Simulation summary

crystal; symmetry; system; functional; density of states within about 0.4 eV of the Fermi level [states/eV per atom]
Sr2Au4AgSn3; P-4m2; neutral Sr-on-Sn antisite (5-fold site), 30-atom cell; r²SCAN; 0.346